(101) surface of α-cristobalite SiO2 with 4.9 Q³ silanols/nm², band of the O-H stretch of hydrogen-bonded OH bonded to Si (one mode per cell) at the reacting site before the step O-Hf(C5H5)2Cl* + H2O → O-Hf(C5H5)2(OH)* + HCl (earlier: HfCp2Cl2 binds at O-H and loses Cl as HCl), cell area 1.6 nm²; rev-vdW-DF2; mean bond length ⟨r⟩ of the stretching bonds: 0.985 Å